{"compound": "montroydite (HgO)", "space_group": "Pnma", "system": "-0.8% uniaxial strain along [010]", "experiment": "unstrained HgO (Pnma): refractive index = 2.5 (293 K)", "method": "rev-vdW-DF2", "onset of strong absorption (10 per μm) [eV]": 2.451, "reflectance at 589 nm [%]": 23.93, "refractive index at 589 nm": 2.890, "extinction coefficient at 589 nm": 0.254, "refractive index at 193 nm": 2.040, "extinction coefficient at 193 nm": 1.214}
{"compound": "orthorhombic AlSe", "space_group": "Pnnm, No. 58", "method": "HSE", "onset of strong absorption (10 per μm) [eV]": 3.133, "reflectance at 589 nm [%]": 22.90, "refractive index at 589 nm": 2.835, "extinction coefficient at 589 nm": 0.000, "refractive index at 193 nm": 2.116, "extinction coefficient at 193 nm": 2.452}
{"compound": "BeCd3TeS3", "space_group": "Amm2", "method": "PBEsol+D3(BJ)", "onset of strong absorption (10 per μm) [eV]": 2.650, "reflectance at 589 nm [%]": 24.21, "refractive index at 589 nm": 2.914, "extinction coefficient at 589 nm": 0.243, "refractive index at 193 nm": 1.976, "extinction coefficient at 193 nm": 1.937}
{"compound": "2H-CuYO2", "system": "-1.5% (0001) biaxial strain", "method": "r²SCANh", "onset of strong absorption (10 per μm) [eV]": 3.925, "reflectance at 589 nm [%]": 13.36, "refractive index at 589 nm": 2.152, "extinction coefficient at 589 nm": 0.000, "refractive index at 193 nm": 1.728, "extinction coefficient at 193 nm": 0.435}